Computed values

compound	space group	system	observed	method	remark	formation energy from the elements [eV per atom]
MoZrSi4	Cmme	-	-	LAK	doubtful: it includes the strain energy of another functional's geometry	-0.2
Al3Ga2ScN6	Cm	-	-	DFT (PBEsol)	-	-1.2
YNaF2I2	R3m	-	-	PBE+D3(BJ)	-	-2.5
Sn5C3	Cm	-	-	DFT-LDA	doubtful: it includes the strain energy of another functional's geometry	0.9
MgCaAsI	Pmm2	-	-	DFT (PBE)	-	-0.9
RuAsP	Pmn2_1	-	-	DFT (PBE)	-	-0.5
PbK2ClF6	Fm-3m	-	-	TPSS	doubtful: it includes the strain energy of another functional's geometry	-1.9
Pd2Pt2SiGe3	Pm	-	-	DFT (PBEsol)	-	-0.6
Sn2S2SeTe	P3m1	ordered P3m1 structure with 30% unlike-atom pairs	-	r²SCAN+rVV10	doubtful: it includes the strain energy of another functional's geometry	-0.4
Hf3ZrO8	C222	-	-	DFT (PBE)	doubtful: it includes the strain energy of another functional's geometry	-3.5
TiAl2BaO6	P4/mmm	-	-	DFT (PBE)	doubtful: it includes the strain energy of another functional's geometry	-2.5
NiPtHf2Ge2	P-4m2	-	-	DFT (PBEsol)	-	-0.9
ReTiS2Se2	-	two-dimensional crystal	-	DFT (PBE)	doubtful: it includes the strain energy of another functional's geometry	-0.8
TiLa3O6	P-62m	-	-	r2SCAN meta-GGA	-	-3.4
ReVSe4	P-6m2	-	-	MACE-MPA-0 (machine-learned potential)	doubtful: it includes the strain energy of another functional's geometry	-0.4
ScAlO3	R32	-	-	r²SCAN+rVV10	doubtful: it includes the strain energy of another functional's geometry	-3.6
Ge4Bi3SbTe10	Pm	-	-	WC	doubtful: it includes the strain energy of another functional's geometry	-0.1
Na8MnP4	Fd-3m	-	-	DFT (PBE)	-	-0.4
PdPtSbCd	P3m1	-	-	PET-MAD-S 1.6 (machine-learned potential)	-	-0.4
Al2BiLaO6	P-3m1	-	-	DFT (PBEsol)	-	-2.6
Y3NbO7	Cmmm	-	-	DFT (PBE)	-	-3.3
α-magnesium bismuthide	P-3m1	-	formation enthalpy -36.5 kcal/mol, or -0.317 eV/atom	PET-MAD-S 1.6 (machine-learned potential)	-	-0.3
Pb3C2Ge	Cm	-	-	vdW-DF-cx	doubtful: it includes the strain energy of another functional's geometry	1.2
Al6AgAuLa2	P4mm	-	-	DFT (PBEsol)	-	-0.6
NbZrHfN3	Imm2	-	-	DFT (PBEsol)	-	-1.7
As4S3Te3	P2/m	-	-	PBE+D3(BJ)	-	-0.1
Co4Fe2W6B	Fd-3m	-	-	DFT (PBE)	-	-0.1
CuCoNb6	Pm-3	-	-	MACE-MPA-0 (machine-learned potential)	-	0.0
Li2SbTaO6	R3	-	-	DFT (PBE)	-	-2.2
PZT 50/50	P4/mmm	-	-	DFT (PBEsol)	-	-2.4
Al2YLuO6	P4/mmm	-	-	r2SCAN meta-GGA	doubtful: it includes the strain energy of another functional's geometry	-3.5
Ru2ThGe2	I4/mmm	-	-	DFT (PBEsol)	-	-0.7